| crystal | space group | case | functional | γ$_{surf}$ [J m⁻²] |
|---|---|---|---|---|
| cubic perovskite BaSnO$_{3}$ | - | (110) facet | r²SCAN+rVV10 | 1.68 |
| AgBi$_{2}$F$_{12}$ | P-1 | (10-2) facet | r²SCAN+rVV10 | 0.28 |
| Fe$_{8}$Co$_{2}$Cu | C2/m | (40-3) facet | DFT-r2SCAN | 2.45 |
| omeiite (OsAs$_{2}$) | Pnnm | (101) facet | DFT-r2SCAN | 1.50 |